Computed values

| formula | symmetry | method | mean Cu spin magnetic moment including the spin polarization it induces [Bohr magnetons] |
|---|---|---|---|
| monoclinic Na2Cu2TeO6 | C2/m | r2SCAN+U | 1 |